Simulation summary

| Crystal | System | Method | Remark | Indium-115 quadrupolar coupling C_Q [MHz] |
|---|---|---|---|---|
| low-density a-InGaZnO4 model with ρ = 5.24 g·cm⁻³ | In atom (bonded to 5 O at 2.10 to 2.19 Å), pristine structure from quench run 5 | LAK on r2SCAN geometries | such values missed their lab check, which had only other elements; a learned potential made the glass | -145 |